Calculations on the Sr-Pt-Zn compound SrPt2Zn2 (space group I4/mmm) with DFT-r2SCAN yield a ρλ along the worst axis of 16.3 ×10⁻¹⁶ Ω m². With DFT-r2SCAN, we obtain for the Sr-In compound SrIn4 (space group Cmcm) a ρλ along the worst axis of 18.5 ×10⁻¹⁶ Ω m².